When Pd2CoNiGe2Si2 [Pm] is calculated with LAK (remark: doubtful: it includes the strain energy of another functional's geometry), the ΔHf is -0.12 eV atom⁻¹.

We ran DFT-PBE on wurtzite aluminium antimonide and found that its ΔHf is -0.18 eV atom⁻¹. In the lab, AlSb (F-43m) shows a formation enthalpy of -50.4 kJ/mol (298 K).

We ran MACE-MPA-0 (machine-learned potential) on K₃Ca₂Cl₇ [I4/mmm] and found that its ΔHf is -2.28 eV atom⁻¹.

We ran DFT-PBE on Sr₂HfSnO₆ [P4/mmm] and found that its ΔHf is -2.79 eV atom⁻¹.

When Na₂As₂SnS₆ [P3̄] is calculated with SevenNet-0 (machine-learned potential), the ΔHf is -0.53 eV atom⁻¹.

When NaScHf2O6 [Pmm2] is calculated with DFT (LDA) (remark: doubtful: it includes the strain energy of another functional's geometry), the ΔHf is -3.36 eV atom⁻¹.

We ran WC on Mg₅Se₂Te₃ [Cm] (remark: doubtful: it includes the strain energy of another functional's geometry) and found that its ΔHf is -0.99 eV atom⁻¹.

We ran SevenNet-l3i5 (machine-learned potential) on Pb₂HfNbO₆ [P4/mmm] and found that its ΔHf is -2.22 eV atom⁻¹.

When SnReS₂Te₂ [Pmn2₁] is calculated with LAK (remark: doubtful: it includes the strain energy of another functional's geometry), the ΔHf is -0.06 eV atom⁻¹.

We ran DFT-PBEsol on ScBSb₂ [P3m1] and found that its ΔHf is 0.18 eV atom⁻¹.

We ran MACE-MPA-0 (machine-learned potential) on InGaAlP₃ [P3m1] (P3m1 site ordering, fraction of unlike pairs = 17%) and found that its ΔHf is -0.40 eV atom⁻¹.

We ran RPBE on SnGeSiN4 [I212121] (remark: doubtful: it includes the strain energy of another functional's geometry) and found that its ΔHf is 0.04 eV atom⁻¹.

We ran DFT-PBEsol on YZrPt4 [F-43m] and found that its ΔHf is -0.94 eV atom⁻¹.

When Pb₃HfTi₂Se₉ [Cmmm] is calculated with DFT-PBEsol, the ΔHf is -0.65 eV atom⁻¹.

When Sr₂PdTeO₆ [I4/m] is calculated with DFT-PBEsol, the ΔHf is -1.84 eV atom⁻¹.

We ran DFT-PBE on HfZrSi₄ [F222] and found that its ΔHf is -0.54 eV atom⁻¹.

When Ge3Si3N8 [Pm] is calculated with PET-OMat-S (machine-learned potential), the ΔHf is -0.60 eV atom⁻¹.

When HgAgO [F4̄3m] is calculated with DFT-PBEsol, the ΔHf is 0.03 eV atom⁻¹.

We ran PBE+U on Gd3ZnGaS7 [P63] and found that its ΔHf is -1.81 eV atom⁻¹.

When PbAl₂HfO₆ [R32] is calculated with DFT-PBE, the ΔHf is -2.54 eV atom⁻¹.

We ran SevenNet-l3i5 (machine-learned potential) on Sc₂InN₃ [C2/m] (C2/m site ordering, fraction of unlike pairs = 44%) and found that its ΔHf is -1.19 eV atom⁻¹.

We ran DFT (LDA) on YScB₂N₄ [Cm] and found that its ΔHf is -1.26 eV atom⁻¹.

We ran DFT-PBE on HoNiGe₃ [Cmmm] and found that its ΔHf is -0.56 eV atom⁻¹.

When germanium carbide (GeC) [P3m1] is calculated with SevenNet-0 (machine-learned potential), the ΔHf is 0.41 eV atom⁻¹.